{"compound": "[Co(C2H3N3)(H2O)5]²⁺ complex in water", "system": "octahedral, quartet, ligand bound by 1 ring N, protonated at ring N; ligand, in any protonation state: 1,2,4-triazole", "method": "ωB97M-V/SMD//B3LYP-D4 with no outer waters", "Wiberg bond index (WBI) for Co–N(ligand ring)": 0.22, "smallest Co–O(water) Wiberg bond index (WBI)": 0.15, "Co–H₂O Wiberg bond order (highest value)": 0.16}
{"compound": "Si(110), with one H on each top Si atom", "system": "etch step (*Si)(*SiH)2SiH + HCl(g) → (*SiH)2SiHCl + *SiH (HCl breaking the Si-Si back bond), 1.25 nm² cell", "method": "r²SCAN+rVV10", "change in outward dipole moment per cell from the initial surface to the transition state [e Å]": -0.28, "partial atomic charge (Hirshfeld) of the reacting Cl in the transition structure [e]": -0.14, "partial atomic charge (Hirshfeld) of the reacting H in the transition structure [e]": -0.02, "Δμ_⊥ per cell (initial surface → adsorbed products, outward positive) [e Å]": -0.12}
{"compound": "Gd-substituted GaN in the layered hexagonal phase, kept flat, with Gd at 8.33% cation-site occupancy", "system": "film constrained in plane to the (0001) net of the wurtzite phase, equibiaxial strain +3%, alloy modeled by one Ga44Gd4N48 SQS", "method": "PBEsol", "remark": "not checked against measurements", "total energy difference with respect to the wurtzite-phase film [meV per formula unit]": 358.2}
{"compound": "Au(PF3)Cl in the solid state", "system": "molecular crystal in the Pnma structure, primitive cell containing 4 formula units", "method": "r²SCAN+rVV10//rev-vdW-DF2", "remark": "the same calculation in rev-vdW-DF2 missed its lab check on differences between like compounds; melting and decomposition are ignored", "log10 of the vapor pressure in Pa at 0 °C": -3.6, "log10 of the vapor pressure in Pa at 25 °C": -2.1, "log10 of the vapor pressure in Pa at 50 °C": -0.9, "log10 of the vapor pressure in Pa at 100 °C": 1.1, "sublimation point at 1 Torr [K]": 404}
{"compound": "reaction SiCl2OC(CH3)(CHC(CH3)(O))* → SiClOC(CH3)(CHC(CH3)(O))* + Cl* on Ni/Si-terminated NiSi(010) (axes b < a < c)", "method": "RPBE//rev-vdW-DF2", "remark": "not checked against measurements", "reaction energy E_rxn, non-interacting separate adsorbates [eV]": -0.37}
{"compound": "α-cristobalite SiO2(101) surface with 4.9 single silanol groups per nm²", "system": "F atom (bonded to Ge; accepting an H bond from O; one of 3 alike) of intact adsorbed GeF4, areal coverage of 0.61 per square nanometer", "method": "r²SCAN on r²SCAN+rVV10 geometries", "remark": "at best metastable, as a reacted form is lower", "Bader atomic charge q(F) in the electronic ground state [e]": -0.71, "net Bader charge of the core-ionized fluorine atom, core-hole charge included [e]": 0.03, "adsorbate Bader electron gain in the core-hole state (overstates charge transfer)": 0.11, "spread of the F 1s initial-state shifts across like atoms (highest minus lowest) [eV]": 0.34}
{"compound": "diamond-cubic Ge", "space_group": "Fd-3m, No. 227", "system": "Br_Ge defect", "method": "r²SCAN with HSE06 band edges", "remark": "a charge may not be stable; a further charge may be stable; this method missed its lab check", "highest stable defect charge state [e]": 2}
{"compound": "W_4 on single-layer WSe2", "system": "unreacted with the surface", "method": "rev-vdW-DF2", "remark": "the same calculation in r2SCAN+rVV10 missed its lab check", "energy of the heaped or upright form less the flat-lying form [eV]": -0.85}
{"compound": "gaseous C2F", "system": "name: fluoroethynyl radical", "method": "B2GP-PLYP-D3(BJ)//ωB97X-D3(BJ)", "remark": "not checked against measurements", "first vertical ionization energy [eV]": 11.53, "vertical first electron affinity [eV]": 3.09, "vertical detachment energy of the anion [eV]": 3.49}
{"compound": "gaseous TeO(OH)2⁺", "system": "doublet, cation of: dihydroxooxotellurium", "method": "ωB97X-D3(BJ)", "lowest integrated spin density on one hydroxyl ligand (Hirshfeld partitioning)": 0.01, "maximum Hirshfeld spin population (α − β) of one coordinated OH group": 0.03}
{"compound": "clean NiAl(110)", "system": "F atom (bonded to Mo, and to Al of the surface; F-Mo 2.21 Å, F-surface Al 1.78 Å; one of 2 alike) of intact adsorbed MoF6, areal coverage of 1.08 per square nanometer", "method": "RPBE ΔSCF on r²SCAN+rVV10 geometries", "remark": "its lab check passed, but had no case like this; partly dissociated, with a bond stretched by over 18%", "Fermi-referenced F 1s XPS binding energy calibrated to a single measured peak [eV]": 684.52}
{"compound": "In substituting for one Mo atom at a depth of 4.4 Å in Mo(110)", "method": "rev-vdW-DF2", "Δz of In from the topmost clean-surface atoms (positive outward) [Å]": -4.36, "In displacement from the ideal lattice site [Å]": 0.01, "shortest In–Mo distance [Å]": 2.80, "q_Bader(In) [e]": -0.06, "max. host atom displacement [Å]": 0.10}
{"compound": "the (22-43)[1-100] symmetric tilt grain boundary in hcp Ru", "method": "LAK + Landauer transport", "remark": "the same calculation in r2SCAN missed its lab check", "specific resistance [fΩ m²]": 0.584, "1 − T̄ (T̄ = mean electron transmission probability) [%]": 48.9, "specific Landauer conductance (per unit area) [×10¹⁵ S/m²]": 0.8363}
{"compound": "single Na interstitial in borosilicate glass containing four B per 15 Si atoms", "system": "defect charge +1, ensemble average over cells", "method": "r2SCAN", "remark": "the glass is a bond-switching model", "Bader charge of Na in the initial state of the migration [e]": 0.93, "M_tot (initial state of migration) [μB]": 0, "first-neighbor distance of Na at the starting point of the migration path [Å]": 2.46, "strain energy of the glass in the initial state of migration [eV]": 0.40}
{"compound": "O vacancy with added 2 F near the interface of amorphous HfO2 on monolayer WSe2", "system": "z = 2.0 Å into amorphous HfO2, with z = 0 at interface 1", "method": "r²SCAN+rVV10", "remark": "one site in one model; the defect moves or rebonds away from this site; includes a wider rearrangement of the stack; a lower structure may be missing; not checked against measurements", "passivation reaction energy (negative if exothermic) exchanging atoms with F2 molecules (Fermi level at mid-gap of monolayer WSe2) [eV]": -10.08, "passivation reaction energy (negative if exothermic) from 2 HF, releasing H2 (Fermi level at mid-gap of monolayer WSe2) [eV]": -4.46}
{"compound": "gaseous BMe(AsH3)", "system": "name: (arsine)(methyl)boron", "method": "r²SCAN-D4//ωB97X-D3(BJ)", "remark": "not checked against measurements; a ground state's spin is unsure; the ion is at best metastable", "adiabatic electron affinity [eV]": 0.56}
{"compound": "transfer of one hydrogen atom from adsorbed Mo(C6H6)(NH3) to the Mo/N-terminated β-Mo2N(001) surface to leave adsorbed Mo(C6H6)(NH2)", "method": "harmonic transition-state theory on RPBE//rev-vdW-DF2", "remark": "close to its periodic image, so may depend on the cell's size", "log₁₀ of the forward rate constant k_f (s⁻¹) at 200 °C": 2.4, "log₁₀ of the forward rate constant k_f (s⁻¹) at 300 °C": 4.1, "log₁₀ of the forward rate constant k_f (s⁻¹) at 400 °C": 5.3}
{"compound": "the reaction Al(CH3CH(CH2)CH3)3F* → Al(CH3CH(CH2)CH3)3* + F* on Al-terminated Al3Ta(110)", "method": "rev-vdW-DF2", "remark": "this method puts whole depositions too far uphill", "reaction energy E_rxn, non-interacting separate adsorbates [eV]": 0.57}
{"compound": "GaN", "space_group": "P63mc", "system": "interstitial H at the I2 stacking fault on (0001), charge +1", "method": "r2SCAN", "hydrogen Bader net charge at the most energetically favourable site within the fault [e]": 0.24, "nearest-neighbor distance of H at the most stable fault site [Å]": 1.009, "Q_Bader(H), far from the fault [e]": 0.24, "nearest-neighbor distance of H far from the fault [Å]": 1.008}
{"compound": "5-atom Mo cluster on the Ir(111) surface", "system": "unreacted with the surface", "method": "RPBE", "remark": "the same calculation in r2SCAN+rVV10 missed its lab check", "energy of the heaped or upright form less the flat-lying form [eV]": 1.15}
{"compound": "free-standing (011) slab of monoclinic (P21/c) ZrO2 with 8 cation layers", "system": "clean surface, 1×2 supercell", "method": "r²SCAN+rVV10", "remark": "not checked against measurements", "mean cation–anion bond length in cation layer 1 (numbered from the surface, average of the two faces) [Å]": 2.078, "mean cation–anion bond length in cation layer 2 (numbered from the surface, average of the two faces) [Å]": 2.138, "mean cation–anion bond length in cation layer 3 (numbered from the surface, average of the two faces) [Å]": 2.141, "mean cation–anion bond length in cation layer 4 (numbered from the surface, average of the two faces) [Å]": 2.145}
{"compound": "gas-phase reaction ZrCp(OiPr)3 → ZrCpH(OiPr)2 + Me2CO", "method": "ωB97M(2)//PBE0-D3(BJ)", "remark": "not checked against measurements; the saddle lies below the separated products", "single-step barrier height in enthalpy at 298 K [kJ mol⁻¹]": 193.2}
{"compound": "a-HfO2 (6.7 OH/nm²)", "system": "reaction Hf(NMe2)4 → HfC8H24N4(H)* (in which the surface's O-H bond parts, with what it took from the surface in brackets; Hf(NMe2)4 = tetrakis(dimethylamido)hafnium) at a full inhibitor layer of methoxytrimethylsilane (bound by SiMe3(OMe) + H* → SiC3H9* + CH4O; 2.5 per nm²), less one molecule per cell,, surface cell area 1.19 nm²", "method": "rev-vdW-DF2//r²SCAN+rVV10", "remark": "not checked against measurements; from a constrained structure, not a true saddle; one patch of a glass that a learned potential made", "E_TS relative to the separated reactants [eV]": -0.44, "transition-state energy relative to the adsorbed state [eV]": 0.39, "ΔE_TS = E_TS(with inhibitor) − E_TS(without inhibitor), best site on each surface [eV]": 1.43}
{"compound": "wurtzite AlN", "space_group": "P63mc, No. 186", "system": "Ge_Al defect, net charge +1 per defect, number density 1 x 10^20/cm^3, scattering by free charge carriers excluded", "method": "r²SCAN + T-matrix and Boltzmann transport", "remark": "this method missed its lab check on dopants that give free carriers; the defect's scattering is probably a little low", "defect contribution to the mean phonon scattering rate at 2 THz [ns⁻¹]": 0.39, "defect contribution to the mean phonon scattering rate at 3 THz [ns⁻¹]": 2.5, "defect contribution to the mean phonon scattering rate at 4 THz [ns⁻¹]": 11, "defect contribution to the mean phonon scattering rate at 6 THz [ns⁻¹]": 130, "defect contribution to the mean phonon scattering rate at 8 THz [ns⁻¹]": 65, "defect contribution to the mean phonon scattering rate at 12 THz [ns⁻¹]": 50}
{"compound": "3C-SiC", "space_group": "F-43m", "system": "Sr on Si's site, charge +2, 2 unpaired electrons, no free-carrier scattering, 1e20 defects/cm³", "method": "r²SCAN + T-matrix and Boltzmann transport", "remark": "this method missed its lab check on dopants that give free carriers; the defect's scattering is probably a little low; leaves out scattering by the defect's spin or reorientation", "defect contribution to the mean phonon scattering rate at 2 THz [ns⁻¹]": 3.2, "defect contribution to the mean phonon scattering rate at 3 THz [ns⁻¹]": 330, "defect contribution to the mean phonon scattering rate at 4 THz [ns⁻¹]": 130, "defect contribution to the mean phonon scattering rate at 6 THz [ns⁻¹]": 56, "defect contribution to the mean phonon scattering rate at 8 THz [ns⁻¹]": 130, "defect contribution to the mean phonon scattering rate at 12 THz [ns⁻¹]": 110}
{"compound": "outdiffusion of atomic boron at the cobalt/silicon-terminated CoSi(100) surface", "system": "B coverage 1.3 nm⁻², lowest-energy subsurface site (depth ≤ 2.15 Å) → lowest-energy adsorption site", "method": "r²SCAN+rVV10 on rescaled rev-vdW-DF2 geometries", "remark": "not checked against measurements; the slab may have a lower magnetic state; a host atom moved far off its site; metastable, as a structure with a displaced host atom lies lower", "ZPE-uncorrected overall barrier [eV]": 0.26}
{"compound": "Si-Si bond cleavage in Si(SiH3)2(OH)-SiH3 (a cluster model of silicon) by F⁻ in aqueous solution", "system": "1 further explicit water, etchant at 1 mol/L, associative path", "method": "DLPNO-CCSD(T)/CBS//B3LYP-D4 plus ωB97M-V/SMD solvation", "remark": "this method missed its lab check; B3LYP-D4 and ωB97M-V disagree, so the saddle may be misplaced; with so few waters the separated reactants lie too high, so the etchant seems too reactive", "Δ‡G at 25 °C (greatest increase from the reactants or any preceding local minimum) [kJ mol⁻¹]": 39.6, "log10 of the pseudo-first-order Eyring rate constant per bond in s⁻¹ at 25 °C and 1 mol/L etchant": 5.9}
{"compound": "Mn + I system (two neutral atoms in free space)", "system": "lowest state found, φ defined by V(r) = (Z_1Z_2e²/4πε_0r)φ(r)", "method": "scalar-relativistic r²SCAN", "remark": "not checked against measurements", "screening function Φ(R = 0.3 Å)": 0.131, "screening function Φ(R = 0.35 Å)": 0.103, "screening function Φ(R = 0.4 Å)": 0.0828, "screening function Φ(R = 0.45 Å)": 0.0673, "screening function Φ(R = 0.5 Å)": 0.0541, "screening function Φ(R = 0.6 Å)": 0.0349}
{"compound": "As substituting for one Al atom at a depth of 5.5 Å in Al-terminated γ-TiAl(110)", "system": "indexing convention: 4 atoms per unit cell", "method": "rev-vdW-DF2", "remark": "this method missed its lab check on pure metals", "E_form(As_Al) with respect to AsH3(g) − 3/2 H2(g) and solid Al [eV]": -1.13}
{"compound": "zinc-blende GaAs", "space_group": "F-43m, No. 216", "system": "Se_As defect, net charge +1 per defect, number density 1 x 10^20/cm^3, scattering by free charge carriers excluded", "method": "PBEsol (partly with r²SCAN force constants) + T-matrix and Boltzmann transport", "remark": "the same calculation in r2SCAN missed its lab check on dopants that give free carriers; the defect's scattering is probably a little low", "lattice thermal conductivity suppression (1 − κ_L/κ_L,0) at room temperature [%]": 9.0, "increase in inverse thermal conductivity at room temperature [m K/kW]": 2.8}
{"compound": "added fluorine atom in amorphous WSi2", "system": "average over simulation cells", "method": "r2SCAN", "remark": "not checked against measurements; a cell of the glass isn't fully settled; a most stable site has a host atom moved to another place, and a lower one may have been missed; a learned potential made the glass", "zero-point correction to the solution energy at the most stable site (from F2 gas) [eV]": 0.03}
{"compound": "Co_6 on clean Ta-terminated θ-TaN(0001)", "system": "unreacted with the surface", "method": "PBEsol", "remark": "the same calculation in r2SCAN+rVV10 missed its lab check", "energy of the heaped or upright form less the flat-lying form [eV]": 1.98}